First-principles data

| crystal | symmetry | case | method | result |
|---|---|---|---|---|
| Y0.75Gd0.25TiO3 | Pnma | random alloy | r2SCAN+U | E_mix 0.5 meV/atom; mixing enthalpy interaction parameter 0.012 eV per shared site; net magnetic spin moment μ_spin 0.15 μ_B/atom; density ρ 5.74 g/cc; excess volume relative to Vegard's law 0.0 % |
| (LuxIn1−x)2Si2O7 (x = 0.1) | No. 12 | random-alloy phase | r²SCAN | E_mix 1.4 meV/atom; mixing enthalpy interaction parameter 0.086 eV per shared site; density ρ 5.14 g/cc; excess volume relative to Vegard's law 0.0 % |
| CuxAg1−xCrSe2 (x = 0.25) | No. 160 | random-alloy phase | r²SCAN | E_mix 13.1 meV/atom; mixing enthalpy interaction parameter 0.280 eV per shared site; net magnetic spin moment μ_spin 0.00 μ_B/atom; density ρ 6.15 g/cc; excess volume relative to Vegard's law 0.2 % |
| Sc0.733Y0.267Si | Cmcm | random alloy | r²SCAN | E_mix 24.3 meV/atom; mixing enthalpy interaction parameter 0.248 eV per shared site; density ρ 3.69 g/cc; excess volume relative to Vegard's law 0.4 % |
| PtxHf1−xSe2 (x = 0.857) | No. 164 | random-alloy phase | r2SCAN+rVV10 | E_mix 30.6 meV/atom; mixing enthalpy interaction parameter 0.751 eV per shared site; net magnetic spin moment μ_spin 0.00 μ_B/atom; density ρ 8.64 g/cc; excess volume relative to Vegard's law 3.4 % |
| Ti1.167V3.833Se4 | No. 87 | random-alloy phase | r²SCAN | E_mix 24.3 meV/atom; mixing enthalpy interaction parameter 0.245 eV per shared site; density ρ 5.68 g/cc; excess volume relative to Vegard's law 0.3 % |
| GaN1−xPx (x = 0.077) | No. 216 | random-alloy phase | r²SCAN | E_mix 68.6 meV/atom; mixing enthalpy interaction parameter 1.933 eV per shared site; density ρ 5.92 g/cc; excess volume relative to Vegard's law -0.1 % |
| SnxZr1−xSe2 (x = 0.485) | No. 164 | random-alloy phase | r2SCAN+rVV10 | E_mix 46.2 meV/atom; mixing enthalpy interaction parameter 0.554 eV per shared site; density ρ 5.53 g/cc; excess volume relative to Vegard's law 1.1 % |